GGA-PBE gives a sheet of BiSb3Te6 (+2% biaxial strain in its plane) an electron affinity of 4.68 eV.